Calculated properties

Compound & Symmetry & Theory & Result \\
\hline
hexagonal Hf3Zr3CuSb2 & P-62m & DFT-r2SCAN & reflectance at 450 nm 45 %; reflectance at 550 nm 51 %; reflectance at 633 nm 48 %; reflectance at 650 nm 49 % \\
monoclinic MgHf4Se8 & C2/m & DFT-r2SCAN & mean Bader charge on magnesium atoms 1.68 e; mean Bader charge on hafnium atoms 1.97 e; mean Bader charge on selenium atoms -1.20 e \\